Computed values

Within GGA-PBEsol, a (100) film of Mn2AlSi (about 8 Å thick (on the ordered crystal's own axes), with In for the outermost Al) is found to have a magnetization M of 1.24 μB/atom.
Within MGGAC, half-Heusler BiPdHo is found to have a magnetization M of 1.22 μB/atom.
Sc2Ti3Mn3P4 in Pmm2 was studied in r2SCAN+rVV10 (remark: doubtful), where its magnetization M equals 0.55 μB/atom.
The (100) face of CoFe3 in P4/nmm (5.6 Å thick film) was studied in r²SCAN, where its magnetization M equals 2.69 μB/atom.